Computed values

Within HSE03, Mo3Mn (Cmmm, No. 65) (remark: doubtful) is found to have a lowest ω_opt(Γ) (< 0 if imaginary) of 82.27 cm^-1. delafossite YCuO2 (R-3m, No. 166) (+2% [11-20] uniaxial strain) was studied in DFT (r2SCAN), where its lowest ω_opt(Γ) (< 0 if imaginary) equals 125.3 cm^-1, its one-third of the trace of the high-frequency dielectric tensor equals 4.621 and its orientationally averaged refractive index in the long-wavelength limit equals 2.150. Within DFT (PBEsol), kesterite-type CZTS (under biaxial strain of +1.2% in the (001) plane) is found to have a lowest ω_opt(Γ) (< 0 if imaginary) of 76.49 cm^-1. Within DFT (r2SCAN), Cd4S3Te (Cm, No. 8) (-1% [100] uniaxial strain) is found to have a lowest ω_opt(Γ) (< 0 if imaginary) of 30.77 cm^-1. CaMg5P4 (P-3m1, No. 164) (under biaxial strain of +0.8% in the (0001) plane) was studied in hybrid DFT (HSE06), where its lowest ω_opt(Γ) (< 0 if imaginary) equals 87.09 cm^-1. Within DFT (LDA), CdI2-type vanadium diiodide (+3% [1-100] uniaxial strain) is found to have a lowest ω_opt(Γ) (< 0 if imaginary) of 96.13 cm^-1. Pb5SSe2Te2 (R-3m) was studied in DFT (PBEsol), where its lowest ω_opt(Γ) (< 0 if imaginary) equals 29.19 cm^-1, its average lattice thermal conductivity at room temperature equals 1.070 W/mK, its phonon thermal conductivity κ_ph in the plane normal to c at room temperature equals 1.069 W/mK, its lattice contribution to the c-axis thermal conductivity at room temperature equals 1.071 W/mK and its average lattice thermal conductivity of the isotopically pure crystal at room temperature equals 1.072 W/mK. CaCuN (P42/mmc, No. 131) was studied in MACE-MPA-0 (machine-learned potential), where its lowest ω_opt(Γ) (< 0 if imaginary) equals 86.12 cm^-1.